First-principles data

formula & space group & method & result \\
\hline
ScPt$_3$Ga$_3$ & R$\bar{3}$ & MACE-MPA-0 (machine-learned potential) & C$_{44}$ 42.03 GPa; Hill-averaged Poisson ratio 0.336; longitudinal wave speed c$_L$ in a polycrystal 3.936 km/s; shear sound speed (polycrystalline) 1.956 km/s; Debye temperature from elastic constants 254.8 K \\
Zr$_2$Ni$_4$ZnAl & P$\bar{3}$m1 & SevenNet-0 (machine-learned potential) & C$_{44}$ 34.30 GPa; Hill-averaged Poisson ratio 0.391; longitudinal wave speed c$_L$ in a polycrystal 5.290 km/s; shear sound speed (polycrystalline) 2.242 km/s; Debye temperature from elastic constants 307.4 K \\
H$_3$SBr & R3m & HSE06+D3 & C$_{44}$ 10.78 GPa; Hill-averaged Poisson ratio 0.258 \\
MnFeCo$_2$ & I$\bar{4}$m2 & SevenNet-l3i5 (machine-learned potential) & C$_{44}$ 188.7 GPa; Hill-averaged Poisson ratio 0.265 \\
Ba$_3$Mg$_3$CuAu$_2$ & P$\bar{6}$2m & PET-OMAD-S (machine-learned potential) & C$_{44}$ 20.19 GPa; frequency of the highest optical mode at Γ in the computed cell 196.7 cm⁻¹; ΔE$_{mix}$ vs. P$\bar{6}$2m BaMgAu and P$\bar{6}$2m BaMgCu 7.001 meV atom⁻¹; Hill-averaged Poisson ratio 0.383 \\
La$_2$RuCo$_3$ & P6$_3$/mmc & PET-OMat-S (machine-learned potential) & C$_{44}$ 14.34 GPa; Hill-averaged Poisson ratio 0.433; longitudinal wave speed c$_L$ in a polycrystal 3.449 km/s; shear sound speed (polycrystalline) 1.186 km/s; Debye temperature from elastic constants 156.2 K \\
Hf$_2$TiCrN$_4$ & I$\bar{4}$m2 & SevenNet-0 (machine-learned potential) & C$_{44}$ 74.11 GPa; Hill-averaged Poisson ratio 0.340; longitudinal wave speed c$_L$ in a polycrystal 6.447 km/s; shear sound speed (polycrystalline) 3.175 km/s; Debye temperature from elastic constants 483.5 K \\
Mn$_4$AuC$_2$As & P$\bar{6}$m2 & MACE-MPA-0 (machine-learned potential) & C$_{44}$ 30.31 GPa; Hill-averaged Poisson ratio 0.297; longitudinal wave speed c$_L$ in a polycrystal 4.066 km/s; shear sound speed (polycrystalline) 2.187 km/s; Debye temperature from elastic constants 318.1 K \\
IrPdCo$_2$Si$_2$ & P4mm & SevenNet-l3i5 (machine-learned potential) & C$_{44}$ 70.84 GPa; Hill-averaged Poisson ratio 0.383; longitudinal wave speed c$_L$ in a polycrystal 5.517 km/s; shear sound speed (polycrystalline) 2.405 km/s; Debye temperature from elastic constants 347.7 K \\
ScAuIn & P$\bar{6}$m2 & MACE-MPA-0 (machine-learned potential) & C$_{44}$ 29.57 GPa; Hill-averaged Poisson ratio 0.322; longitudinal wave speed c$_L$ in a polycrystal 3.809 km/s; shear sound speed (polycrystalline) 1.950 km/s; Debye temperature from elastic constants 235.7 K \\
ordered In$_{0.2}$Ga$_{0.8}$P$_{0.2}$As$_{0.8}$ & R3m & PBEsol & C$_{44}$ 34.57 GPa; Hill-averaged Poisson ratio 0.257; estimated Vickers hardness (empirical correlation) 5.902 GPa; longitudinal wave speed c$_L$ in a polycrystal 4.802 km/s; shear sound speed (polycrystalline) 2.745 km/s; Debye temperature from elastic constants 318.4 K \\
Cs4KNaAs2 & P-6m2 & PET-OMat-S (machine-learned potential) & C$_{44}$ 6.87 GPa; frequency of the highest optical mode at Γ in the computed cell 136.9 cm⁻¹; Hill-averaged Poisson ratio 0.297; longitudinal wave speed c$_L$ in a polycrystal 2.117 km/s; shear sound speed (polycrystalline) 1.138 km/s; Debye temperature from elastic constants 106.8 K \\
Sr2Mg6Sn3 & P-62m & PET-MAD-S 1.6 (machine-learned potential) & C$_{44}$ 21.39 GPa; Hill-averaged Poisson ratio 0.228; longitudinal wave speed c$_L$ in a polycrystal 4.214 km/s; shear sound speed (polycrystalline) 2.500 km/s; Debye temperature from elastic constants 270.8 K \\
V$_7$Ge & I4/mmm & PET-MAD-S 1.6 (machine-learned potential) & C$_{44}$ 51.00 GPa; Hill-averaged Poisson ratio 0.369; longitudinal wave speed c$_L$ in a polycrystal 5.958 km/s; shear sound speed (polycrystalline) 2.715 km/s; Debye temperature from elastic constants 383.1 K \\
Pt$_3$Pd$_2$ & I4/mmm & PET-OMat-S (machine-learned potential) & C$_{44}$ 62.43 GPa; Hill-averaged Poisson ratio 0.406; longitudinal wave speed c$_L$ in a polycrystal 3.950 km/s; shear sound speed (polycrystalline) 1.575 km/s; Debye temperature from elastic constants 213.3 K \\
Ta8V & I4/mmm & PET-OMat-S (machine-learned potential) & C$_{44}$ 35.54 GPa; Hill-averaged Poisson ratio 0.410; longitudinal wave speed c$_L$ in a polycrystal 3.877 km/s; shear sound speed (polycrystalline) 1.513 km/s; Debye temperature from elastic constants 195.6 K \\